Simulation summary

| formula | symmetry | case | theory | remark | formation energy [eV] |
|---|---|---|---|---|---|
| ordered Ge0.125Si0.875 | I-42m, No. 121 | neutral Ge vacancy, Ge-rich limit, 32-atom supercell | PBEsol | doubtful: it includes the strain energy of another functional's geometry | 3.48 |
| Sn2RbAsBr2 | P-6m2, No. 187 | neutral Sn vacancy, pure-element reservoirs, 24-atom supercell | r2SCAN | - | -0.13 |
| ordered Ge0.4Si0.6 | R3m, No. 160 | neutral Si vacancy (site 6 of 6), Ge-rich limit, 40-atom supercell | PET-OMat-S (machine-learned potential) | - | 2.42 |
| Zn2Mg2BaSi3 | P-4m2, No. 115 | neutral Zn vacancy, pure-element reservoirs, 32-atom supercell | PBEsol | - | 1.12 |
| WTiIr2O8 | Immm | neutral Ir vacancy, 24-atom cell, from the pure elements | r2SCAN | - | 1.21 |
| BiGa2Se4 | P4/nnc, No. 126 | neutral Ga vacancy (site 1 of 2), pure-element reservoirs, 28-atom supercell | r2SCAN | doubtful: the cell's symmetry or starting geometry may have kept it from a lower structure | 4.79 |
| wurtzite AlN | - | neutral N vacancy, Al-rich limit, 36-atom supercell | PET-OMat-S (machine-learned potential) | - | 1.65 |
| SnSi5C4Ge2 | P1 | neutral Si interstitial, 24-atom cell, from the pure elements | r²SCAN+rVV10 | doubtful: it includes the strain energy of another functional's geometry | 3.58 |